First-principles data

| compound | space group | system | theory | total energy with respect to the P-6m2-ordered phase [meV atom⁻¹] |
|---|---|---|---|---|
| WSSe | P-3m1, #164 | ordered P-3m1 structure with 14% unlike-atom pairs | GFN1-xTB (tight binding) | 16.91 |
| GeTiO4 | P-3m1 | P-3m1 order with 62% unlike pairs | DFT (PBEsol) | 12.66 |